Within r2SCAN-D4//ωB97X-D3(BJ), the reactant complex of the gas-phase protolysis BBr2NH2 + NH3 → BBr(NH2)2 + HBr (singlet) (remark: not checked against measurements) is found to have a H_rel (298 K, separated reactants as zero) of -42.8 kJ/mol.
Within ωB97M-V//ωB97X-D3(BJ), the reactant complex of the gas-phase ligand exchange Pt(CH3)2(cod) + Al(N(CH3)2)3 → Pt(N(CH3)2)(CH3)(cod) + Al(N(CH3)2)2(CH3) (singlet; cod: 1,5-cyclooctadiene) (remark: not checked against measurements) is found to have a H_rel (298 K, separated reactants as zero) of -38.0 kJ/mol.
the initial complex formed between InCl3 and HBr in the gas phase before protolytic cleavage to InBrCl2 and HCl (singlet state) was studied in PW6B95-D3(BJ)//ωB97X-D3(BJ) (remark: not checked against measurements), where its H_rel (298 K, separated reactants as zero) equals -29.8 kJ/mol.
the reactant complex of the gas-phase protolysis W(OH)2Cl3 + H2O → W(OH)3Cl2 + HCl (doublet) was studied in r2SCAN-D4//ωB97X-D3(BJ) (remark: not checked against measurements; strong spin-orbit coupling is left out), where its H_rel (298 K, separated reactants as zero) equals -68.8 kJ/mol.
Within PBE0-D3(BJ)//ωB97X-D3(BJ), the product complex of the gas-phase reaction Mo(N(CH3)2)4 + cyclo[NHSiH2NHSiH2] → Mo(cyclo[NSiH2NHSiH2])(N(CH3)2)3 + HN(CH3)2 (singlet; second reactant: a molecular model of a silazane ring of two Si; surface modeled: silicon nitride) (remark: not checked against measurements; a structure keeps a stray imaginary mode) is found to have a H_rel (298 K, separated reactants as zero) of -45.5 kJ/mol.
Within PW6B95-D3(BJ)//ωB97X-D3(BJ) (ωB97X-V for some structures), an intermediate of the gas-phase ligand exchange Co(CH2CHCH2)(CO)3 + TiCl4 → CoCl(CO)3 + Ti(CH2CHCH2)Cl3 (singlet, with both the old and the new bonds) (remark: not checked against measurements) is found to have a H_rel (298 K, separated reactants as zero) of 25.7 kJ/mol.
Within r2SCAN-D4//ωB97X-D3(BJ), the reactant complex of the gas-phase oxidative addition Mo(EtCp)2 + CH3CH2I → Mo(C2H5)(EtCp)2I (triplet state) (remark: not checked against measurements) is found to have a H_rel (298 K, separated reactants as zero) of -12.0 kJ/mol.
the product complex of the gas-phase ligand exchange MoF5 + SiH2Cl2 → MoHF4 + SiHCl2F (doublet) was studied in ωB97M-V//ωB97X-D3(BJ) (remark: not checked against measurements), where its H_rel (298 K, separated reactants as zero) equals -81.8 kJ/mol.